## orthorhombic SrAl₂SiO₃N₂ in P2₁2₁2₁, no. 19
r2SCAN meta-GGA results
11 component of the elastic stiffness tensor in Voigt notation: 219 GPa
12 component of the elastic stiffness tensor in Voigt notation: 87.1 GPa
13 component of the elastic stiffness tensor in Voigt notation: 65.3 GPa
22 component of the elastic stiffness tensor in Voigt notation: 257 GPa
23 component of the elastic stiffness tensor in Voigt notation: 95.1 GPa
33 component of the elastic stiffness tensor in Voigt notation: 183 GPa

## trigonal BaZnSnF₆ in P3, no. 143
r2SCAN meta-GGA results
11 component of the elastic stiffness tensor in Voigt notation: 89.0 GPa
12 component of the elastic stiffness tensor in Voigt notation: 44.7 GPa
13 component of the elastic stiffness tensor in Voigt notation: 33.4 GPa
33 component of the elastic stiffness tensor in Voigt notation: 57.9 GPa
44 component of the elastic stiffness tensor in Voigt notation: 25.4 GPa
14 component of the elastic stiffness tensor in Voigt notation: 0.1 GPa

## rhombohedral Na₃MoO₃F₃ in R3, no. 146
r2SCAN meta-GGA results
11 component of the elastic stiffness tensor in Voigt notation: 93.8 GPa
12 component of the elastic stiffness tensor in Voigt notation: 39.3 GPa
13 component of the elastic stiffness tensor in Voigt notation: 32.5 GPa
33 component of the elastic stiffness tensor in Voigt notation: 71.3 GPa
44 component of the elastic stiffness tensor in Voigt notation: 28.2 GPa
14 component of the elastic stiffness tensor in Voigt notation: 2.2 GPa

## rhombohedral Mg₂InTaO₆ in R3, no. 146
r2SCAN meta-GGA results
15 component of the elastic stiffness tensor in Voigt notation: -5.5 GPa

## AgGaTeSe in Cc
r2SCAN+rVV10 and r2SCAN results
11 component of the elastic stiffness tensor in Voigt notation: 82.7 GPa
12 component of the elastic stiffness tensor in Voigt notation: 35.6 GPa
13 component of the elastic stiffness tensor in Voigt notation: 47.7 GPa
22 component of the elastic stiffness tensor in Voigt notation: 83.4 GPa
23 component of the elastic stiffness tensor in Voigt notation: 47.9 GPa
33 component of the elastic stiffness tensor in Voigt notation: 64.2 GPa

## orthorhombic magnesium silicon nitride in Pna2₁, no. 33
r2SCAN meta-GGA results
44 component of the elastic stiffness tensor in Voigt notation: 132 GPa
55 component of the elastic stiffness tensor in Voigt notation: 93.7 GPa
66 component of the elastic stiffness tensor in Voigt notation: 140 GPa

## tetragonal CaSnO₂S in P4mm, no. 99
r2SCAN meta-GGA results
11 component of the elastic stiffness tensor in Voigt notation: 182 GPa
12 component of the elastic stiffness tensor in Voigt notation: 85.6 GPa
13 component of the elastic stiffness tensor in Voigt notation: 52.7 GPa
33 component of the elastic stiffness tensor in Voigt notation: 140 GPa
44 component of the elastic stiffness tensor in Voigt notation: 32.9 GPa
66 component of the elastic stiffness tensor in Voigt notation: 79.3 GPa

## trigonal Pb₃Zn₃WO₆(PO₄)₂ in P321, no. 150
r2SCAN meta-GGA results
11 component of the elastic stiffness tensor in Voigt notation: 122 GPa
12 component of the elastic stiffness tensor in Voigt notation: 57.9 GPa
13 component of the elastic stiffness tensor in Voigt notation: 67.0 GPa
33 component of the elastic stiffness tensor in Voigt notation: 143 GPa
44 component of the elastic stiffness tensor in Voigt notation: 29.6 GPa
14 component of the elastic stiffness tensor in Voigt notation: 0.0 GPa

## tetragonal MgCd₄Se₅ in I-4, no. 82
r2SCAN+rVV10 and r2SCAN results
11 component of the elastic stiffness tensor in Voigt notation: 69.2 GPa
12 component of the elastic stiffness tensor in Voigt notation: 42.8 GPa
13 component of the elastic stiffness tensor in Voigt notation: 47.9 GPa
33 component of the elastic stiffness tensor in Voigt notation: 64.3 GPa
44 component of the elastic stiffness tensor in Voigt notation: 22.1 GPa
66 component of the elastic stiffness tensor in Voigt notation: 17.1 GPa

## monoclinic SnH₅C₂PO₃ in Cc, no. 9
r2SCAN+rVV10 and r2SCAN results
44 component of the elastic stiffness tensor in Voigt notation: 11.6 GPa
55 component of the elastic stiffness tensor in Voigt notation: 23.9 GPa
66 component of the elastic stiffness tensor in Voigt notation: 5.5 GPa
15 component of the elastic stiffness tensor in Voigt notation: 5.3 GPa
25 component of the elastic stiffness tensor in Voigt notation: 5.1 GPa
35 component of the elastic stiffness tensor in Voigt notation: 7.3 GPa

## rhombohedral LaAl₃(BO₃)₄ in R32, no. 155
r2SCAN meta-GGA results
11 component of the elastic stiffness tensor in Voigt notation: 391 GPa
12 component of the elastic stiffness tensor in Voigt notation: 203 GPa
13 component of the elastic stiffness tensor in Voigt notation: 106 GPa
33 component of the elastic stiffness tensor in Voigt notation: 245 GPa
44 component of the elastic stiffness tensor in Voigt notation: 74.3 GPa
14 component of the elastic stiffness tensor in Voigt notation: 19.5 GPa

## Y2Ag2Se3S in Cm
r2SCAN meta-GGA results
46 component of the elastic stiffness tensor in Voigt notation: -1.2 GPa